Computed values

Within RPBE//rev-vdW-DF2, the elementary step MoF<sub>6</sub>* → MoF<sub>5</sub>* + F* on the F-precovered (14.8 per nm²) Si-terminated Mo<sub>3</sub>Si(110) surface (1.35 nm² of surface per periodic cell) (remark: the surface itself rearranges; the layer has a lower arrangement that the search missed; the saddle has no imaginary mode on a rigid slab; the layer rearranges into a higher form than its reference, and a lower one may exist; may include a further rebuilding of the surface; the reactant is unbound in this method, so this means little) is found to have an activation barrier relative to the adsorbed reactant of 0.69 eV.
Within r2SCAN, a N substitutional on O paired with a vacant Zn site (N<sub>O</sub>–Va<sub>Zn</sub>) in zincite (zinc(II) oxide) (total spin moment of 0 μB in the +3 charge state and 1 μB in the +2 charge state, with a metastable structure in the +2 charge state) (remark: it has rearranged away from the named sites; the same atoms are lower as another defect; one charge is never the lowest (negative U)) is found to have a mass-weighted lattice relaxation ΔQ between the +3 and +2 charge states of 3.45 amu^½ Å and a ΔR<sub>max</sub> between charge states +3 and +2 of 0.21 Å.
Within rev-vdW-DF2, a bilayer of GaSe-type Ga2SeTe (Se-Ga-Ga-Te from the bottom) on SnSe2 in AbC BaaB stacking (site letters run upward, cations lowercase and anions uppercase, layers constrained to equal in-plane lattice constants) (remark: not checked against measurements; rough, as the gap is nearly or fully closed; sensitive to the choice of valence shells) is found to have an energy relative to AbC AccA stacking of -0.36 meV per unit cell and a d<sub>int</sub> (distance between the layers' facing atomic planes) of 3.042 Å.
Within LAK with a full core hole on r²SCAN geometries, an O atom (neighbours In at 2.03 Å (which has 5 O), In at 2.09 Å (6 O), In at 2.12 Å (5 O)) in amorphous InGaO_x (In/Ga = 1/1) (defect-free, melt-quenched sample 5, broadened by 1 eV, energy scale aligned to the experimental peak of ZnO) (remark: such values missed their lab check; a learned potential made the glass) is found to have a location of the 5th of 5 maxima in the O K-edge absorption cross-section of 546.5 eV.